[GAM] BeCuS2 (space group P-4m2) (remark: doubtful: the cell and its end members may not have kept one structure): excess enthalpy over a mechanical mixture of F-43m BeS and F-43m CuS = 53.27 meV atom⁻¹